DFT results

Q: What does HSEsol give for monoclinic ordered ZrI₁.₂₅Br₀.₇₅ in Cm?
A: The volume is 30.3 Å³ per atom.

Task: estimate the r²SCAN result for orthorhombic Ag₂BaPbSe₄ in I222.
Answer: density 6.23 g/cm³, energy above competing phases 63 meV/atom, cohesive energy 3.36 eV/atom and states at Fermi level 0.077 per eV per atom

Q: What does a learned potential, quasi-harmonic to first order, on a structure that the potential relaxed and DFT didn't give for monoclinic Sr₂Cr(BO₃)₂ in C2/m?
A: The mean linear thermal expansion at 300 K by a learned potential is 14.5 10⁻⁶/K, the mean linear thermal expansion from 300 to 1000 K by a learned potential is 15.7 10⁻⁶/K, the mean Grüneisen parameter at 300 K by a learned potential is 1.53 and the thermal pressure coefficient at 300 K by a learned potential is 3.68 MPa/K.

Q: What does PBE give for trigonal ThUHg₆ in P3̄m1?
A: The volume is 25.1 Å³ per atom.

Q: What does PBE give for monoclinic MnB₄ in P2₁/c?
A: The net magnetic moment is 0.00 μB per atom.

Task: estimate the HSE06 result for monoclinic BiHfO₃F in Pc.
Answer: net magnetic moment 0.00 μB per atom

Q: What does HSE06 give for monoclinic BiCdO₂Cl in P2₁/m (remark: without LO-TO splitting)?
A: The highest zone-center phonon frequency is 575 cm⁻¹.

Task: estimate the r2SCAN+rVV10 result for trigonal MgZn₂N₂ in P3̄m1.
Answer: computed band gap 0.70 eV

Task: estimate the PBE result for orthorhombic Th₂MnAl₄ in Cmcm.
Answer: computed band gap 0.00 eV

Task: estimate the r2SCANh result for monoclinic LiLuW₂O₈ in C2.
Answer: computed band gap 5.03 eV

Task: estimate the r²SCAN result for K3SbO4 in I-42m.
Answer: computed least direct gap 3.45 eV

Q: What does HSE06 give for monoclinic AsSeI in P2₁/c?
A: The computed least direct gap is 2.12 eV.

Task: estimate the an optimally tuned hybrid with spin-orbit coupling result for Ba3TiS5 in I4/mcm.
Answer: computed band gap 2.75 eV

Task: estimate the HSE06 result for tetragonal Cs₂Ag₂ZrTe₄ in P4₂/mcm.
Answer: computed band gap 2.10 eV

Task: estimate the r²SCAN result for NiMnO(AsO4) in C2/c.
Answer: formation energy -1.54 eV per atom

Q: What does r²SCAN give for orthorhombic LiFeAs in Pnma?
A: The density is 5.03 g/cm³, the energy above competing phases is 58 meV/atom, the cohesive energy is 3.47 eV/atom and the states at Fermi level is 0.33 per eV per atom.

Task: estimate the r2SCAN+rVV10 result for tetragonal LiMnS₂ in I4̄2d.
Answer: formation energy -1.02 eV per atom

Q: What does r²SCAN give for triclinic NaFeS₂ in P1?
A: The density is 2.59 g/cm³, the energy above competing phases is 44 meV/atom and the cohesive energy is 3.78 eV/atom.

Task: estimate the PBE result for cubic LiGaSn in F4̄3m.
Answer: net magnetic moment 0.00 μB per atom

Task: estimate the r²SCAN result for MnTh2N4 in I4/mmm.
Answer: volume 12.9 Å³ per atom

Task: estimate the r2SCAN+rVV10 result for orthorhombic GaCl in Pnma.
Answer: formation energy -0.79 eV per atom

Q: What does r²SCAN give for orthorhombic CsSrCl₃ in Imma?
A: The net magnetic moment is 0.00 μB per atom.

Q: What does r²SCAN give for rhombohedral Gd₄PdAs₄ in R3m (remark: the magnetic order is undecided)?
A: The net magnetic moment is 0.00 μB per atom.

Q: What does r²SCAN give for monoclinic Si₂B₂O₇ in C2 (treated as non-magnetic)?
A: The formation energy is -2.79 eV per atom.

Task: estimate the r2SCAN+rVV10 result for triclinic BaBe₂V₂O₈ in P1̄.
Answer: volume 11.4 Å³ per atom

Task: estimate the HSE06 result for monoclinic CsIr(PO₄)₂ in C2/m.
Answer: computed least direct gap 1.52 eV and density 4.56 g/cm³

Q: What does PBE0 give for matlockite-type SrIF?
A: The volume is 29.1 Å³ per atom.

Q: What does PBE give for triclinic Lu₂Y₂Hf₃O₁₂ in P1̄?
A: The formation energy is -3.53 eV per atom.

Q: What does r2SCAN+U give for Na2Cu2Mn3O10 in C2/m (remark: the magnetic order is undecided)?
A: The net magnetic moment is 0.29 μB per atom.

Q: What does r2SCAN+rVV10 give for triclinic Rb₂TiSb₂S₆ in P1̄?
A: The net magnetic moment is 0.00 μB per atom.

Task: estimate the r²SCAN result for orthorhombic Mn₃SbTe₂ in Cmcm.
Answer: largest atomic moment 4.22 μB, magnetisation 0.00 T, size of the spin polarisation at Fermi level 0.0 % and lead of parallel spins over the best other order -56 meV per magnetic atom

Q: What does HSE06 give for tetragonal KCuSe in P4/nmm?
A: The formation energy is -0.77 eV per atom.